Q: What does DFT (LDA) give for ZnBa$_2$O$_3$ [Immm]?
A: The formation energy is -2.55 eV per atom.